Calculated properties

r2SCAN+rVV10 predicts that a single Cu adatom on a (1×1) Zn bilayer on Cu(111) (remark: the added element's arrangement is assumed) has a shortest adatom–Zn bond length at the saddle point of the hop with the lowest activation energy of 2.31 Å, a h_TS of the easiest hop (zero at the clean surface's outermost atom) of 1.58 Å, a Bader charge at the transition state of the lowest-barrier hop of -0.01 e and an abs(μ_spin) on the adatom (Hirshfeld, easiest-hop saddle) of 0.00 μB.